Calculated properties

Ga$_{4}$Au$_{5}$ (I4/m)
functional: DFT (r2SCAN)
Au–Ga nearest-neighbor distance: 2.45 Å

CsCePdS3 (P21/m)
functional: r2SCAN+rVV10
Pd–S nearest-neighbor distance: 2.36 Å
Ce–S nearest-neighbor distance: 2.70 Å
Cs–S nearest-neighbor distance: 3.54 Å

PdCoFe$_{6}$ (R$\bar{3}$m)
functional: DFT (r2SCAN)
Fe–Co nearest-neighbor distance: 2.43 Å
minimum Fe–Fe interatomic distance: 2.43 Å
Fe–Pd nearest-neighbor distance: 2.54 Å

AuTeO$_{4}$ (Cmmm)
functional: r2SCAN+rVV10
Te–O nearest-neighbor distance: 1.96 Å
Au–O nearest-neighbor distance: 2.06 Å

Pd$_{9}$SrSb$_{2}$ (I4$_{1}$/amd)
functional: DFT (r2SCAN)
Pd–Sb nearest-neighbor distance: 2.66 Å
Sr–Pd nearest-neighbor distance: 3.39 Å

ScCs$_{2}$I$_{5}$ (I4mm)
functional: r2SCAN+rVV10
Sc–I nearest-neighbor distance: 2.67 Å
Cs–I nearest-neighbor distance: 4.02 Å

ordered Mn$_{2}$FeGe$_{0.5}$Si$_{0.5}$ (P$\bar{4}$m2)
functional: DFT (r2SCAN)
Mn–Fe nearest-neighbor distance: 2.55 Å
Mn–Ge nearest-neighbor distance: 2.55 Å
Mn–Si nearest-neighbor distance: 2.55 Å

C$_{7}$H$_{8}$O (P2$_{1}$)
functional: r2SCAN+rVV10
H–O nearest-neighbor distance: 0.99 Å
C–H nearest-neighbor distance: 1.08 Å
minimum C–C interatomic distance: 1.39 Å

Mo$_{2}$Hf (Fd$\bar{3}$m)
functional: DFT (r2SCAN)
minimum Mo–Mo interatomic distance: 2.67 Å
Hf–Mo nearest-neighbor distance: 3.13 Å

Pt$_{2}$Pd$_{2}$Ca$_{2}$As$_{3}$ (I$\bar{4}$m2)
functional: DFT (r2SCAN)
Pt–As nearest-neighbor distance: 2.39 Å
Pd–As nearest-neighbor distance: 2.56 Å
Ca–As nearest-neighbor distance: 3.18 Å

AlZn$_{2}$Sr$_{4}$Si$_{5}$ (P$\bar{6}$m2)
functional: DFT (r2SCAN)
Al–Si nearest-neighbor distance: 2.44 Å
minimum Si–Si interatomic distance: 2.44 Å
Zn–Si nearest-neighbor distance: 2.44 Å
Sr–Si nearest-neighbor distance: 3.31 Å
Sr–Zn nearest-neighbor distance: 3.32 Å

ZnCuPdNi (F$\bar{4}$3m)
functional: DFT (r2SCAN)
Ni–Cu nearest-neighbor distance: 2.53 Å
Ni–Zn nearest-neighbor distance: 2.53 Å
Pd–Cu nearest-neighbor distance: 2.53 Å

Zn$_{3}$Ba (R$\bar{3}$m)
functional: DFT (r2SCAN)
minimum Zn–Zn interatomic distance: 2.56 Å
Ba–Zn nearest-neighbor distance: 3.40 Å

TaK$_{2}$F$_{6}$ (P4$_{2}$/mnm)
functional: DFT (r2SCAN)
Ta–F nearest-neighbor distance: 1.98 Å
K–F nearest-neighbor distance: 2.58 Å

Au$_{4}$AgMg$_{5}$ (P4/mmm)
functional: DFT (r2SCAN)
Mg–Au nearest-neighbor distance: 2.81 Å
Mg–Ag nearest-neighbor distance: 2.87 Å

Cs4RbNp3O12 (I4/mmm)
functional: r2SCAN+U
Np–O nearest-neighbor distance: 1.83 Å
Rb–O nearest-neighbor distance: 2.65 Å
Cs–O nearest-neighbor distance: 3.18 Å